| formula | system | theory | remark | initial-state term of ΔE<sub>B</sub>(Ti 2p) (reference: Ti on the Mg site, defect charge +2) [eV] |
|---|---|---|---|---|
| B1 magnesia | Ti<sub>Mg</sub>-V<sub>Mg</sub> complex, charge 0, atom: Ti with 6 O at 1.89 to 2.12 Å, part of the defect | r2SCAN ΔSCF | such values missed their lab check, which had only other elements | -1.04 |